DFT results

1. IrRh8 (#139): r²SCAN+D3(BJ)+SOC (remark: doubtful: it includes the strain energy of another functional's geometry) formation energy per atom -0.01 eV atom⁻¹
2. Ca4IrZn (#15): HSE (remark: doubtful: it includes the strain energy of another functional's geometry) formation energy per atom -0.24 eV atom⁻¹
3. InGaS2 (#11): rVV10 (remark: doubtful: it includes the strain energy of another functional's geometry) formation energy per atom -0.56 eV atom⁻¹
4. Mn2Ga2Se5 (#164), nanosheet, 1-layer-thick film: rVV10 (remark: not the ground state) formation energy per atom -0.40 eV atom⁻¹
5. In4Se3S, nanosheet: GGA-PBEsol formation energy per atom -0.49 eV atom⁻¹
6. Ag8Sn (I4/mmm): PET-OMat-S (machine-learned potential) formation energy per atom -0.01 eV atom⁻¹
7. Pd8Zn3 (#12): GGA-PBEsol formation energy per atom -0.34 eV atom⁻¹
8. TiW3N4 (#44): r²SCAN+D3(BJ) formation energy per atom -0.78 eV atom⁻¹
9. InGa2P2Sb (#44): SevenNet-0 (machine-learned potential) formation energy per atom -0.23 eV atom⁻¹
10. HfFe5 (#216): GGA-PBEsol formation energy per atom -0.16 eV atom⁻¹
11. AgAlS2 (#33): PET-OMat-S (machine-learned potential) formation energy per atom -0.77 eV atom⁻¹
12. Al3In5P8 (#12): GGA-PBEsol formation energy per atom -0.07 eV atom⁻¹
13. ZrNb4Mn5 (#123): MS-PBEl (remark: doubtful: it includes the strain energy of another functional's geometry) formation energy per atom -0.15 eV atom⁻¹
14. LaCuAuGe2 (#119): SevenNet-0 (machine-learned potential) formation energy per atom -0.58 eV atom⁻¹
15. Cu4Zn5 (#139): SCAN+rVV10 (remark: doubtful: it includes the strain energy of another functional's geometry) formation energy per atom -0.08 eV atom⁻¹
16. LiAlSe2 (#122): HSE formation energy per atom -1.24 eV atom⁻¹
17. LaPt3B (P4mm): optB86b-vdW formation energy per atom -0.92 eV atom⁻¹
18. Ta2IrAl3 (#194): GGA-PBEsol formation energy per atom -0.56 eV atom⁻¹
19. Y4Bi3PS4 (#121): GGA-PBEsol formation energy per atom -1.39 eV atom⁻¹
20. Ca4Mn5CuNi2As8 (#42): r²SCAN formation energy per atom -0.63 eV atom⁻¹
21. Sr2ZnWO6 (#87): DFT-LDA (remark: doubtful: it includes the strain energy of another functional's geometry) formation energy per atom -2.96 eV atom⁻¹
22. MgCdHg8S8Se2 (#5): MACE-MPA-0 (machine-learned potential) formation energy per atom -0.32 eV atom⁻¹
23. V2MoMn (#225): PET-OMat-S (machine-learned potential) formation energy per atom -0.17 eV atom⁻¹
24. Y2ScAlN4 (#12): PET-MAD-S 1.6+D3(BJ) (machine-learned potential) formation energy per atom -1.82 eV atom⁻¹
25. Cs2LaAgI6 (#164): PBEsol+D3 (remark: doubtful: it includes the strain energy of another functional's geometry) formation energy per atom -1.77 eV atom⁻¹
26. Hf3Nb2Mo3C4 (#156): r²SCAN formation energy per atom -0.26 eV atom⁻¹
27. Au6Ag2Zn3 (#12): SG4 (remark: doubtful: it includes the strain energy of another functional's geometry) formation energy per atom -0.14 eV atom⁻¹
28. Li2BrI (#122): r²SCAN formation energy per atom -1.67 eV atom⁻¹
29. BaSrMgZnN (#47): BEEF-vdW formation energy per atom -0.33 eV atom⁻¹
30. Rh8AlGa7 (R3): TM (remark: doubtful: it includes the strain energy of another functional's geometry) formation energy per atom -0.71 eV atom⁻¹
31. Hg2Mo2NiIr3 (#107): PET-OMat-S (machine-learned potential) formation energy per atom 0.04 eV atom⁻¹
32. In3GaAl2AsP5 (#8): r²SCAN formation energy per atom -0.49 eV atom⁻¹